Simulation summary

Formula & Symmetry & Case & Theory & Remark & Result \\
\hline
rutile-type calcium dichloride & - & pressure: 1.5 GPa & SCAN & - & harmonic average of the effective mass of holes over crystal directions 1.974 m_e \\
AgLi4Br5 & No. 139 & - & PBEsol & - & harmonic average of the effective mass of holes over crystal directions 0.508 m_e \\
InBNP & No. 187 & - & optB86b-vdW & doubtful & harmonic average of the effective mass of holes over crystal directions 0.253 m_e \\
Ti2PbBaO6 & No. 25 & uniaxial strain ε = -1% along [001] & r2SCAN & doubtful & harmonic average of the effective mass of holes over crystal directions 0.904 m_e \\
calcium diiodide & No. 58 & - & PBEsol+D3(BJ) & - & harmonic average of the effective mass of holes over crystal directions 0.609 m_e \\
HgMnRbCsF6 & No. 129 & - & PBE+U & doubtful & harmonic average of the effective mass of holes over crystal directions 1.138 m_e; ΔE relative to the F-43m configuration -1.417 meV/atom \\
AlBa2SbO6 & No. 123 & - & r2SCAN & doubtful & harmonic average of the effective mass of holes over crystal directions 1.437 m_e \\
ordered Zr0.25Ti0.75O2 & No. 71 & -1% (001) biaxial strain & PBE & - & harmonic average of the effective mass of holes over crystal directions 2.357 m_e \\
Be3CaO8 & No. 148 & - & LDA & - & harmonic average of the effective mass of holes over crystal directions 1.412 m_e \\
ordered In0.5Al1.5BN3 & No. 156 & - & TPSS & - & harmonic average of the effective mass of holes over crystal directions 0.793 m_e \\
SrC2N2Te2 & C2/c & - & PBEsol & doubtful & harmonic average of the effective mass of holes over crystal directions 1.173 m_e \\
corundum-type indium sesquioxide & No. 167 & +4.5% [1-100]/[0001] shear strain & r2SCAN & doubtful: two programs disagree under PBEsol & harmonic average of the effective mass of holes over crystal directions 1.586 m_e \\
InScSi2O7 & No. 5 & pressure: 6 GPa & PBEsol & - & harmonic average of the effective mass of holes over crystal directions 2.123 m_e \\
Zr3Si3N8 & No. 174 & - & PBE & - & harmonic average of the effective mass of holes over crystal directions 3.748 m_e \\
SnZrHfSe6 & No. 156 & - & r2SCAN+D3(BJ) & - & harmonic average of the effective mass of holes over crystal directions 0.303 m_e \\
ordered Sn0.5Ge0.5Bi2Se4 & No. 12 & - & GLLB-SC & - & harmonic average of the effective mass of holes over crystal directions 0.206 m_e \\
silicon(IV) oxide & No. 56 & +3% (100) biaxial strain & PBEsol & - & harmonic average of the effective mass of holes over crystal directions 2.733 m_e; strain energy 14.74 meV/atom; direction-averaged in-plane stress σip (positive for tension) 5.815 GPa \\
LiAgTe & No. 62 & - & PBEsol & doubtful & harmonic average of the effective mass of holes over crystal directions 0.369 m_e \\
titanium orthosilicate & No. 65 & - & LDA & - & harmonic average of the effective mass of holes over crystal directions 1.727 m_e; arithmetic mean of the Voigt and Reuss shear moduli 154.7 GPa; E_Hill 390.9 GPa; Poisson's ratio νH in the Hill approximation 0.264; longitudinal wave speed cL in a polycrystal 10.54 km s⁻¹ \\
Zn2BeS2Se & No. 156 & - & GLLB-SC & - & harmonic average of the effective mass of holes over crystal directions 0.400 m_e \\
AuLiCl2 & No. 156 & - & PBEsol & doubtful & harmonic average of the effective mass of holes over crystal directions 2.949 m_e \\
TiFe2SrO6 & No. 146 & - & PBEsol & doubtful & harmonic average of the effective mass of holes over crystal directions 1.860 m_e \\
Li2ZrMoO6 & R3 & - & PBEsol & doubtful & harmonic average of the effective mass of holes over crystal directions 2.816 m_e \\
AsBiSe2Te & No. 160 & - & r2SCAN+D3(BJ) & - & harmonic average of the effective mass of holes over crystal directions 0.279 m_e \\
MnBiS2Cl & C2/m & +2% biaxial strain in the (001) plane & PBEsol & doubtful: the gap is so narrow that the bands may be inverted & harmonic average of the effective mass of holes over crystal directions 0.528 m_e \\
Ga3Sc2AlPN5 & P3 & +4.5% biaxial strain in the (11-20) plane & PBE & - & harmonic average of the effective mass of holes over crystal directions 0.430 m_e \\
tribarium tungstate & No. 148 & +1.6% biaxial strain parallel to (0001), zero out-of-plane strain & PBEsol & doubtful & harmonic average of the effective mass of holes over crystal directions 4.266 m_e \\
Ge3Si3N8 & R3 & - & LDA & doubtful & harmonic average of the effective mass of holes over crystal directions 1.446 m_e \\
ScGaO3 & P63/mmc & +1% biaxial strain in the (0001) plane & PBEsol & - & harmonic average of the effective mass of holes over crystal directions 1.047 m_e; strain energy 1.970 meV/atom; direction-averaged in-plane stress σip (positive for tension) 2.920 GPa \\
Sc3InN4 & Cmmm & +2.4% biaxial strain in the (001) plane & WC & - & harmonic average of the effective mass of holes over crystal directions 0.351 m_e \\
cubic strontium tin oxide & No. 221 & - & LDA & doubtful & harmonic average of the effective mass of holes over crystal directions 0.988 m_e \\
ordered Al2S1.5Se1.5 & No. 10 & - & PBEsol+D3(BJ) & doubtful & harmonic average of the effective mass of holes over crystal directions 0.566 m_e \\